Within r2SCAN meta-GGA, Mg substituting for Ag in AgCu5Zn4 (P4/mmm) (1 in 4) is found to have a change in volume per atom of 0.142 %.
Within r2SCAN meta-GGA, Zr on the Ti site in antiperovskite InTi₃N (4.17% Zr doping) is found to have a change in volume per atom of 1.420 %.
As on the Ag site in chalcopyrite silver indium sulfide (on 1 of 8 sublattice sites) was studied in r2SCAN meta-GGA, where its change in volume per atom equals 0.887 %.
Li on a lattice site in rhombohedral graphite (carbon) (R-3m) (on 1 of 50 sublattice sites) was studied in r2SCAN+rVV10 (remark: doubtful: the k-mesh, or the interpolation on it, may be too coarse), where its change in volume per atom equals 2.801 %.
Li substituting for Mg (site 5 of 5) in Mg15Co (P-6m2) (1 in 45) was studied in r2SCAN meta-GGA (remark: doubtful: the cells may be in different spin or electronic states, so their differences needn't come from the stated change), where its change in volume per atom equals 0.363 %.
Within HSE06 hybrid DFT, Cl on the O site (site 1 of 4) in Rb₂Se₂O₇ (C2/c) (on 1 of 28 sublattice sites) is found to have a change in volume per atom of 7.225 %.
Pb on the Bi site (7-fold site) in Bi₅HfLa₃ (P6₃/mcm) (5% Pb doping) was studied in r2SCAN meta-GGA, where its change in volume per atom equals -0.209 %.
Cd on the Ag site (9-fold site) in magnesium silver antimonide (I-4c2) (on 1 of 8 sublattice sites) was studied in r2SCAN meta-GGA, where its change in volume per atom equals 1.974 %.
Ni on the Mn site in Al₈Mn₄Ca (I4/mmm) (25% Ni doping) was studied in r2SCAN meta-GGA (remark: doubtful), where its change in volume per atom equals 7.016 %.
Be on the Te site in γ-tellurium dioxide (on 1 of 8 sublattice sites) was studied in r2SCAN meta-GGA (remark: doubtful), where its change in volume per atom equals 1.795 %.
Se on the Cl site in SnYCsCl₆ (P312) (2.78% Se doping) was studied in r2SCAN meta-GGA (remark: doubtful: the cells may differ in a second way, such as a distortion that only some of them made, so their differences needn't come from the stated change), where its change in volume per atom equals -5.172 %.
Ba on the Rb site in VRb₂Cl₄Br₂ (I4/mmm) (on 1 of 8 sublattice sites) was studied in r2SCAN meta-GGA (remark: doubtful: the cells may be in different spin or electronic states, so their differences needn't come from the stated change), where its change in volume per atom equals -0.621 %.